reaction 5 TiCpCl3(g) + 27 SiHCl3(g) → Ti5Si3(s) + 24 SiCl4(g) + 5 CpH(g) + 11 H2(g)
functional: optB88-vdW//rev-vdW-DF2
remark: this method missed its lab check, putting depositions too far uphill
ΔE_elec of reaction: 8.30 eV
reaction Gibbs energy at 200 °C with all gaseous species at partial pressures of 1 bar: 5.63 eV
reaction Gibbs energy at 300 °C with all gaseous species at partial pressures of 1 bar: 5.15 eV
reaction Gibbs energy at 400 °C with all gaseous species at partial pressures of 1 bar: 4.69 eV

the reaction Ni(iPr-dad)2(g) + 2 SiH3CH3(g) → NiSi2(s) + 2 iPr-dad(g) + C2H2(g) + 5 H2(g), iPr-dad: 1,4-diisopropyl-1,4-diazabutadiene
functional: RPBE//rev-vdW-DF2
remark: this method missed its lab check, putting depositions too far uphill
ΔE_elec of reaction: 2.63 eV
reaction Gibbs energy at 200 °C with all gaseous species at partial pressures of 1 bar: -1.16 eV
reaction Gibbs energy at 300 °C with all gaseous species at partial pressures of 1 bar: -1.82 eV
reaction Gibbs energy at 400 °C with all gaseous species at partial pressures of 1 bar: -2.49 eV

reaction Sc(acac)3(g) + SiH2Cl2(g) → ScSi(s) + 9/4 CH3C(O)CHCCH2(g) + 15/4 CO(g) + 15/4 H2(g) + 2 HCl(g), acac: acetylacetonate
functional: optB88-vdW//rev-vdW-DF2
remark: this method missed its lab check, putting depositions too far uphill
ΔE_elec of reaction: 16.34 eV
reaction Gibbs energy at 200 °C with all gaseous species at partial pressures of 1 bar: 8.07 eV
reaction Gibbs energy at 300 °C with all gaseous species at partial pressures of 1 bar: 6.61 eV
reaction Gibbs energy at 400 °C with all gaseous species at partial pressures of 1 bar: 5.15 eV

reaction Co(tmeda)Cl2(g) + 3 SiH2I2(g) → CoSi2(s) + tmeda(g) + SiCl2(g) + 3 H2(g) + 3 I2(g), tmeda: tetramethylethylenediamine
functional: optB88-vdW//rev-vdW-DF2
remark: this method missed its lab check, putting depositions too far uphill
ΔE_elec of reaction: 3.13 eV
reaction Gibbs energy at 200 °C with all gaseous species at partial pressures of 1 bar: 0.73 eV
reaction Gibbs energy at 300 °C with all gaseous species at partial pressures of 1 bar: 0.29 eV
reaction Gibbs energy at 400 °C with all gaseous species at partial pressures of 1 bar: -0.15 eV

balanced reaction WO₂Cl₂(g) + 3 CH₃CH(CH₃)OH(g) ⟶ W(s) + 2 H₂O(g) + 2 HCl(g) + 3 CH₃C(CH₃)O(g)
functional: optB88-vdW//rev-vdW-DF2
remark: this method missed its lab check, putting depositions too far uphill
ΔE_elec of reaction: 3.22 eV
reaction Gibbs energy at 200 °C with all gaseous species at partial pressures of 1 bar: 0.62 eV
reaction Gibbs energy at 300 °C with all gaseous species at partial pressures of 1 bar: 0.15 eV
reaction Gibbs energy at 400 °C with all gaseous species at partial pressures of 1 bar: -0.32 eV

reaction 1/2 [Cu(iPr-amd)]2(g) + 1/2 [Al(N(CH3)2)3]2(g) + 1/2 H2(g) → Cu(s) + Al(N(CH3)2)2(iPr-amd)(g) + HN(CH3)2(g), iPr-amd: N,N'-diisopropylacetamidinate
functional: optB88-vdW//rev-vdW-DF2
remark: this method missed its lab check, putting depositions too far uphill
ΔE_elec of reaction: -0.63 eV
reaction Gibbs energy at 200 °C with all gaseous species at partial pressures of 1 bar: -1.26 eV
reaction Gibbs energy at 300 °C with all gaseous species at partial pressures of 1 bar: -1.41 eV
reaction Gibbs energy at 400 °C with all gaseous species at partial pressures of 1 bar: -1.55 eV

reaction Ir(hfac)(CO)2(g) + 15/4 O2(g) → Ir(s) + 5/2 CF2O(g) + 9/2 CO2(g) + HF(g), hfac: hexafluoroacetylacetonate
functional: rev-vdW-DF2
remark: this method missed its lab check, putting depositions too far uphill
ΔE_elec of reaction: -16.53 eV
reaction Gibbs energy at 200 °C with all gaseous species at partial pressures of 1 bar: -18.82 eV
reaction Gibbs energy at 300 °C with all gaseous species at partial pressures of 1 bar: -19.28 eV
reaction Gibbs energy at 400 °C with all gaseous species at partial pressures of 1 bar: -19.75 eV

reaction Ni(tmeda)Cl2(g) + H2O2(g) → Ni(s) + tmeda(g) + O2(g) + 2 HCl(g), tmeda: tetramethylethylenediamine
functional: r²SCAN+rVV10//rev-vdW-DF2
remark: this method missed its lab check, putting depositions too far uphill
ΔE_elec of reaction: 2.75 eV
reaction Gibbs energy at 200 °C with all gaseous species at partial pressures of 1 bar: 0.96 eV
reaction Gibbs energy at 300 °C with all gaseous species at partial pressures of 1 bar: 0.65 eV
reaction Gibbs energy at 400 °C with all gaseous species at partial pressures of 1 bar: 0.35 eV

reaction 14 Mo2N(s) + Mo(CO)6(g) → 6 Mo2C(s) + 3 MoO2(s) + 14 MoN(s)
functional: optB88-vdW//rev-vdW-DF2
remark: this method missed its lab check, putting depositions too far uphill
ΔE_elec of reaction: -13.29 eV
reaction Gibbs energy at 200 °C with all gaseous species at partial pressures of 1 bar: -10.69 eV
reaction Gibbs energy at 300 °C with all gaseous species at partial pressures of 1 bar: -10.12 eV
reaction Gibbs energy at 400 °C with all gaseous species at partial pressures of 1 bar: -9.54 eV

reaction MoO2Br2(g) + 9/2 N2H4(g) → MoN(s) + Br2(g) + 7 H2(g) + 4 N2(g) + 2 H2O(g)
functional: optB88-vdW//rev-vdW-DF2
remark: this method missed its lab check, putting depositions too far uphill
ΔE_elec of reaction: -0.87 eV
reaction Gibbs energy at 200 °C with all gaseous species at partial pressures of 1 bar: -7.68 eV
reaction Gibbs energy at 300 °C with all gaseous species at partial pressures of 1 bar: -8.72 eV
reaction Gibbs energy at 400 °C with all gaseous species at partial pressures of 1 bar: -9.78 eV

reaction TaBr5(g) + 4/3 (CH3)2NNH2(g) → TaN(s) + CH3NCH2(g) + 2/3 HCN(g) + 5 HBr(g)
functional: rev-vdW-DF2
remark: this method missed its lab check, putting depositions too far uphill
ΔE_elec of reaction: 2.85 eV
reaction Gibbs energy at 200 °C with all gaseous species at partial pressures of 1 bar: -0.71 eV
reaction Gibbs energy at 300 °C with all gaseous species at partial pressures of 1 bar: -1.31 eV
reaction Gibbs energy at 400 °C with all gaseous species at partial pressures of 1 bar: -1.90 eV

the reaction 5 MoOCl4(g) + 8 SiH3N(CH3)2(g) → Mo5Si3(s) + 5 SiCl4(g) + 3 CH3NCH2(g) + 5 HCN(g) + 5 CO(g) + 26 H2(g)
functional: RPBE//rev-vdW-DF2
remark: this method missed its lab check, putting depositions too far uphill
ΔE_elec of reaction: 9.08 eV
reaction Gibbs energy at 200 °C with all gaseous species at partial pressures of 1 bar: -13.43 eV
reaction Gibbs energy at 300 °C with all gaseous species at partial pressures of 1 bar: -17.25 eV
reaction Gibbs energy at 400 °C with all gaseous species at partial pressures of 1 bar: -21.11 eV

reaction 11/4 Hf(N(CH3)2)4(g) + 1/2 Si2Cl6(g) → Hf2Si(s) + 3/4 HfCl4(g) + 11 CH3NCH2(g) + 11/2 H2(g)
functional: RPBE//rev-vdW-DF2
remark: this method missed its lab check, putting depositions too far uphill
ΔE_elec of reaction: 11.49 eV
reaction Gibbs energy at 200 °C with all gaseous species at partial pressures of 1 bar: 0.23 eV
reaction Gibbs energy at 300 °C with all gaseous species at partial pressures of 1 bar: -1.73 eV
reaction Gibbs energy at 400 °C with all gaseous species at partial pressures of 1 bar: -3.69 eV

reaction 7 Al(CH3CH(CH2)CH3)3(g) + 2 Ni(CH2CHCH2)Cp(g) → Ni2Al3(s) + 2 Al(CH3CH(CH2)CH3)2(CH2CHCH2)(g) + 2 AlCp(g) + 17 CH3C(CH2)CH3(g) + 17/2 H2(g)
functional: r²SCAN+rVV10//rev-vdW-DF2
remark: this method missed its lab check, putting depositions too far uphill
ΔE_elec of reaction: 10.96 eV
reaction Gibbs energy at 200 °C with all gaseous species at partial pressures of 1 bar: -5.84 eV
reaction Gibbs energy at 300 °C with all gaseous species at partial pressures of 1 bar: -8.83 eV
reaction Gibbs energy at 400 °C with all gaseous species at partial pressures of 1 bar: -11.82 eV

reaction HfCpCl3(g) + 2 SiH3Cl(g) → HfSi(s) + 1/2 CpH(g) + SiCl2(g) + 5/4 C2H4(g) + 3 HCl(g)
functional: RPBE//rev-vdW-DF2
remark: this method missed its lab check, putting depositions too far uphill
ΔE_elec of reaction: 4.74 eV
reaction Gibbs energy at 200 °C with all gaseous species at partial pressures of 1 bar: 2.99 eV
reaction Gibbs energy at 300 °C with all gaseous species at partial pressures of 1 bar: 2.61 eV
reaction Gibbs energy at 400 °C with all gaseous species at partial pressures of 1 bar: 2.25 eV

reaction Ni(dmap)2(g) + 3/2 [Al(CH3)2Cl]2(g) → NiAl(s) + 1/2 Al(dmap)(CH3)2(g) + 3/2 Al(dmap)Cl2(g) + 5 CH3(g), dmap: 1-dimethylamino-2-propoxide
functional: r²SCAN+rVV10//rev-vdW-DF2
remark: this method missed its lab check, putting depositions too far uphill
ΔE_elec of reaction: 4.71 eV
reaction Gibbs energy at 200 °C with all gaseous species at partial pressures of 1 bar: 1.10 eV
reaction Gibbs energy at 300 °C with all gaseous species at partial pressures of 1 bar: 0.45 eV
reaction Gibbs energy at 400 °C with all gaseous species at partial pressures of 1 bar: -0.19 eV

reaction Mo(CH2CHCH2)Cp(CO)2(g) + 1/5 NH3(g) → Mo(s) + 13/5 CH2CCH2(g) + 1/5 HCN(g) + 2 CO(g)
functional: rev-vdW-DF2
remark: this method missed its lab check, putting depositions too far uphill
ΔE_elec of reaction: 5.89 eV
reaction Gibbs energy at 200 °C with all gaseous species at partial pressures of 1 bar: 2.63 eV
reaction Gibbs energy at 300 °C with all gaseous species at partial pressures of 1 bar: 2.03 eV
reaction Gibbs energy at 400 °C with all gaseous species at partial pressures of 1 bar: 1.44 eV

reaction Ru(CO)5(g) + 3/2 AlH(CH3)2(g) → RuAl(s) + 1/2 Al(CH3)3(g) + 5 CO(g) + 3/2 CH4(g)
functional: rev-vdW-DF2
remark: this method missed its lab check, putting depositions too far uphill
ΔE_elec of reaction: 0.48 eV
reaction Gibbs energy at 200 °C with all gaseous species at partial pressures of 1 bar: -2.26 eV
reaction Gibbs energy at 300 °C with all gaseous species at partial pressures of 1 bar: -2.81 eV
reaction Gibbs energy at 400 °C with all gaseous species at partial pressures of 1 bar: -3.34 eV

reaction 3 HfI4(g) + 4 NH3(g) → Hf3N4(s) + 12 HI(g)
functional: optB88-vdW//rev-vdW-DF2
remark: this method missed its lab check, putting depositions too far uphill
ΔE_elec of reaction: 6.53 eV
reaction Gibbs energy at 200 °C with all gaseous species at partial pressures of 1 bar: 2.47 eV
reaction Gibbs energy at 300 °C with all gaseous species at partial pressures of 1 bar: 1.94 eV
reaction Gibbs energy at 400 °C with all gaseous species at partial pressures of 1 bar: 1.40 eV

the reaction 5 Al(CH3CH(CH2)CH3)3(g) + Ti(N(CH3)2)2Cl2(g) → Al3Ti(s) + 2 AlCl(g) + 15 CH3C(CH2)CH3(g) + 2 CH3NCH2(g) + 17/2 H2(g)
functional: optB88-vdW//rev-vdW-DF2
remark: this method missed its lab check, putting depositions too far uphill
ΔE_elec of reaction: 16.28 eV
reaction Gibbs energy at 200 °C with all gaseous species at partial pressures of 1 bar: -1.26 eV
reaction Gibbs energy at 300 °C with all gaseous species at partial pressures of 1 bar: -4.37 eV
reaction Gibbs energy at 400 °C with all gaseous species at partial pressures of 1 bar: -7.49 eV

reaction Co(tmeda)Cl2(g) + 2 SiH(CH3)3(g) → Co(s) + tmeda(g) + 2 SiCl(CH3)3(g) + H2(g), tmeda: tetramethylethylenediamine
functional: r²SCAN+rVV10//rev-vdW-DF2
remark: this method missed its lab check, putting depositions too far uphill
ΔE_elec of reaction: -0.67 eV
reaction Gibbs energy at 200 °C with all gaseous species at partial pressures of 1 bar: -1.31 eV
reaction Gibbs energy at 300 °C with all gaseous species at partial pressures of 1 bar: -1.42 eV
reaction Gibbs energy at 400 °C with all gaseous species at partial pressures of 1 bar: -1.53 eV

the reaction 1/2 [Cu(Me-amd)]2(g) + 7/2 [AlH(CH3)2]2(g) → CuAl2(s) + Al(Me-amd)(CH3)2(g) + 4 Al(CH3)3(g) + 7/2 H2(g), Me-amd: N,N'-dimethylacetamidinate
functional: optB88-vdW//rev-vdW-DF2
remark: this method missed its lab check, putting depositions too far uphill
ΔE_elec of reaction: 0.18 eV
reaction Gibbs energy at 200 °C with all gaseous species at partial pressures of 1 bar: -3.16 eV
reaction Gibbs energy at 300 °C with all gaseous species at partial pressures of 1 bar: -3.80 eV
reaction Gibbs energy at 400 °C with all gaseous species at partial pressures of 1 bar: -4.44 eV

overall reaction HfF₄(g) + 4 SiH₄(g) = HfSi₂(s) + 2 SiF₂(g) + 8 H₂(g)
functional: optB88-vdW//rev-vdW-DF2
remark: this method missed its lab check, putting depositions too far uphill
ΔE_elec of reaction: 2.51 eV
reaction Gibbs energy at 200 °C with all gaseous species at partial pressures of 1 bar: -0.48 eV
reaction Gibbs energy at 300 °C with all gaseous species at partial pressures of 1 bar: -1.04 eV
reaction Gibbs energy at 400 °C with all gaseous species at partial pressures of 1 bar: -1.61 eV

reaction Pt(CH2CHCH2)2(g) + SiH3N(CH3)2(g) → PtSi(s) + 2 CH3CHCH2(g) + CH3NCH2(g) + H2(g)
functional: RPBE//rev-vdW-DF2
remark: this method missed its lab check, putting depositions too far uphill
ΔE_elec of reaction: -1.81 eV
reaction Gibbs energy at 200 °C with all gaseous species at partial pressures of 1 bar: -3.32 eV
reaction Gibbs energy at 300 °C with all gaseous species at partial pressures of 1 bar: -3.62 eV
reaction Gibbs energy at 400 °C with all gaseous species at partial pressures of 1 bar: -3.91 eV